Simulation summary

rev-vdW-DF2 run on Ni(iPr-dad)2 adsorbed on Ni/Si-terminated NiSi(111) precovered with 3.9 CH3 per nm², 1.54 nm² cell, iPr-dad: 1,4-diisopropyl-1,4-diazabutadiene (remark: this method missed its lab check on clean surfaces) finished: adsorption energy E_ads (negative = bound) = -0.90 eV
optB88-vdW//rev-vdW-DF2 run on Mo((CH3)3CN)2Cl2 adsorbed on Mo(110) precovered with 24.0 B per nm², 1.75 nm² cell (remark: the same calculation in rev-vdW-DF2 missed its lab check on clean surfaces; an adsorbed state may be short-lived; the search may have missed a lower arrangement of the layer) finished: adsorption energy E_ads (negative = bound) = -3.40 eV
rev-vdW-DF2 run on Co(CO)3(NO)* on CoSi2(111) (Si-terminated) with 8.1 Cl per nm² pre-adsorbed, 1.12 nm² cell (remark: this method missed its lab check on clean surfaces; the surface itself rearranges) finished: adsorption energy E_ads (negative = bound) = -0.29 eV, coverage-induced change in adsorption energy from the clean surface (positive if weaker) = 0.10 eV
RPBE//rev-vdW-DF2 run on Ru(CO)4 on Al-precovered (14.9 nm⁻²), Al-terminated RuAl(100), 1.07 nm² cell (remark: the same calculation in rev-vdW-DF2 missed its lab check on clean surfaces; the layer is metastable) finished: adsorption energy E_ads (negative = bound) = -1.44 eV
rev-vdW-DF2 run on Al(CH3)3 on Cl-precovered Ru(0001) (5.9 Cl/nm²), 1.02 nm² cell (remark: this method missed its lab check on clean surfaces) finished: adsorption energy E_ads (negative = bound) = -1.22 eV
RPBE//rev-vdW-DF2 run on Si2Cl6 on Si-terminated tetragonal MoSi2(112) with 16.9 preadsorbed Si atoms/nm², 1.24 nm² cell (remark: the same calculation in rev-vdW-DF2 missed its lab check on clean surfaces; the surface itself rearranges; the layer rearranges into a lower form than its reference; the layer has a lower arrangement that the search missed) finished: adsorption energy E_ads (negative = bound) = 0.57 eV, coverage-induced change in adsorption energy from the clean surface (positive if weaker) = 0.19 eV
r2SCAN+rVV10 run on GeH4 adsorbate on the (110) face of chlorinated rutile TiO2, 2.6 terminal Cl/nm² and 2.6 bridging Cl/nm², coverage 0.87 per nm², intact (remark: not checked against measurements; depends on the slab's thickness; at best metastable, as a reacted form is lower in r2SCAN+rVV10) finished: adsorption energy (negative if bound) = -0.57 eV
r2SCAN+rVV10 run on SiH(NMe2)3 adsorbed on fluorinated bixbyite In2O3(111), with 3.4 bridging F per nm², coverage 0.56 per nm², intact (remark: not checked against measurements; at best metastable, as a reacted form is lower in r2SCAN+rVV10; a bond of the surface opens) finished: adsorption energy (negative if bound) = -1.90 eV
r2SCAN+rVV10//rev-vdW-DF2 run on Ir(CH2CHCH2)3 adsorbed on Ir(111) precovered with 7.4 O per nm², 1.61 nm² cell (remark: the same calculation in rev-vdW-DF2 missed its lab check on clean surfaces) finished: adsorption energy E_ads (negative = bound) = -1.61 eV
r2SCAN+rVV10 run on GaMe3 adsorbed on GaN(0001), with three Cl for every four top Ga atoms, coverage 0.95 per nm², intact (remark: not checked against measurements; partly dissociated, with a bond stretched by over 18%; the slab has an unscreened polarization field; at best metastable, as a reacted form is lower in r2SCAN+rVV10; a bond of the surface opens) finished: adsorption energy (negative if bound) = -0.73 eV
rev-vdW-DF2//r2SCAN+rVV10 run on AsH3 at the mono-H-terminated Si(110) surface, one H per topmost Si, coverage 0.80 per nm², intact (remark: not checked against measurements) finished: adsorption energy (negative if bound) = -0.15 eV
optB88-vdW//rev-vdW-DF2 run on SiH3Cl on Si-precovered (11.8 nm⁻²), Si-terminated TaSi2(10-12), 1.53 nm² cell (remark: the same calculation in rev-vdW-DF2 missed its lab check on clean surfaces) finished: adsorption energy E_ads (negative = bound) = -0.50 eV
optB88-vdW//rev-vdW-DF2 run on atomic I adsorbed on Rh(111) precovered with 1.9 (EtCp) per nm², 1.57 nm² cell (remark: the same calculation in rev-vdW-DF2 missed its lab check on clean surfaces) finished: adsorption energy E_ads (negative = bound) = -3.24 eV
optB88-vdW//rev-vdW-DF2 run on Cl on PtSi(011) (b < a < c), Si-terminated and precovered with 7.6 Pt adatoms/nm², 1.58 nm² cell (remark: the same calculation in rev-vdW-DF2 missed its lab check on clean surfaces; the surface itself rearranges; the layer has a lower arrangement that the search missed) finished: adsorption energy E_ads (negative = bound) = -3.54 eV, coverage-induced change in adsorption energy from the clean surface (positive if weaker) = 0.25 eV
RPBE//rev-vdW-DF2 run on Al(CH3CH(CH2)CH3)2(dmap) adsorbed on Al-terminated Ni2Al3(10-11), dmap: 1-dimethylamino-2-propoxide (remark: the same calculation in rev-vdW-DF2 missed its lab check) finished: adsorption energy E_ads (negative = bound) = -0.10 eV, energy of formation from Al(s), CH4(g), H2O(g), NH3(g) and H2(g) = 10.84 eV